Calculated properties

Within PBEsol, an isolated sheet of indium selenide InSe (+1.5% biaxial strain in its plane) is found to have an ionization energy of 5.9 eV.

Within HSE06@PBE, an isolated sheet of Sn3SeS5 (remark: doubtful) is found to have an ionization energy of 7.0 eV.

A sheet of PbPS3 was studied in HSE06, where its ionization energy equals 6.7 eV.

An isolated sheet of GaInSeTe was studied in PBEsol (remark: doubtful), where its ionization energy equals 5.4 eV.